| formula | space group | functional | incompressibility [GPa] |
|---|---|---|---|
| TiMnRuAl | F-43m | DFT-PBEsol | 194 |